Formula & System & Method & Remark & ΔE$_{seg}$ of the lowest-energy segregation site vs. the most stable bulk Ru site (negative = favourable) [eV] \\
\hline
Mn solute at the (11$\bar{2}$1)[1$\bar{1}$00] STGB in hcp Ru & GB solute coverage = 1.19 atoms nm⁻² & RPBE & the same calculation in r2SCAN missed its lab check & -0.28 \\